First-principles data

Formula  Symmetry  Theory  Result  measured
AgPd2Sb  Fm-3m  r2SCAN meta-GGA  permittivity at 633 nm (ε1) 0.65; permittivity at 633 nm (ε2) 6.6  -
Ba3P4Zn2  C2/m  r2SCAN+rVV10  bulk over shear modulus 1.60; longitudinal sound speed 4.45 km/s; transverse sound speed 2.60 km/s; mean sound speed 2.88 km/s; Debye temperature 291 K; minimum lattice thermal conductivity 0.62 W/(m K)  -
Pb3Th5  P6_3/mcm  r2SCAN meta-GGA  electrons per atom (filled shells, Th 6d) 2.9; band centre from the Fermi level (filled shells, Th 6d) -1.53 eV; electrons per atom (filled shells, Th 5f) 0.4; band centre from the Fermi level (filled shells, Th 5f) -1.14 eV; electrons per atom (filled shells, Pb 6s) 1.4; band centre from the Fermi level (filled shells, Pb 6s) -8.71 eV  -
antiperovskite Co3NPd  -  r2SCAN meta-GGA  nearest neighbours (Co–N) 1.90 Å; nearest neighbours (Co–Pd) 2.68 Å  -
ScTeY2  Amm2  r2SCAN+rVV10  elastic constant (C11) 103 GPa; elastic constant (C12) 48.0 GPa; elastic constant (C13) 40.0 GPa; elastic constant (C22) 97.6 GPa; elastic constant (C23) 20.9 GPa; elastic constant (C33) 127 GPa  -
MgNi2Sc2  Immm  r2SCAN meta-GGA  plasma frequency 4.18 eV; rms Fermi velocity 3.94 ×10⁵ m/s; resistivity times mean free path 12.1 ×10⁻¹⁶ Ω m²; lowest plasma frequency 3.14 eV; highest plasma frequency 5.58 eV; resistivity times mean free path along best axis 7.32 ×10⁻¹⁶ Ω m²  -
Ca3SbTe  Cmce  r2SCAN+rVV10  electron mass (along c) 0.48 m_e; electron mass (along b) 0.70 m_e; electron mass (along a) 1.0 m_e  -
La2ScZn3  P6_3/mmc  r2SCAN meta-GGA  electrons per atom (filled shells, Zn 3d) 9.9; band centre from the Fermi level (filled shells, Zn 3d) -7.04 eV  -
LaSn2Zn  P4/nmm  r2SCAN meta-GGA  calculated band gap 0.00 eV  -
CoIr3V4  I4/mmm  r2SCAN meta-GGA  calculated band gap with spin-orbit coupling 0.00 eV  -
Au2In3IrY3  P-62m  r2SCAN meta-GGA  absorption of a small sphere in water (400 to 700 nm) 16 μm²/μm³; absorption of a small sphere in water (700 to 1350 nm) 7.5 μm²/μm³  -
Ag2BaSe4Si  I-42m  r2SCAN+rVV10  density 5.63 g/cm³  density = 5.631 g/cm³ (tetragonal, calculated from X-ray cell)
Ge3La4  I-43d  r2SCAN meta-GGA  mean Bader charge (La) 1.40 e; mean Bader charge (Ge) -1.87 e  -
CaCo4Sn12  Im-3  r2SCAN meta-GGA  field gradient Vzz (Ca) -0.03 ×10²¹ V/m²; field gradient Vzz (Co) 5.29 ×10²¹ V/m²; field gradient's asymmetry (Co) 0.44; quadrupole coupling size (Co) 53.7 MHz; highest NQR line (Co) 11.3 MHz; field gradient Vzz (Sn) -22.0 ×10²¹ V/m²  -
Cs3RbZn2F9  P-3m1  r2SCAN meta-GGA  states at the Fermi level per eV per atom of its element (Zn 3d) 0.60; states at the Fermi level per eV per atom of its element (F 2p) 0.36  -
Ni8RhV2  C2/m  r2SCAN meta-GGA  elastic constant (C44) 151 GPa; elastic constant (C55) 74.3 GPa; elastic constant (C66) 148 GPa; elastic constant (C15) -26.5 GPa; elastic constant (C25) 1.1 GPa; elastic constant (C35) 27.5 GPa  -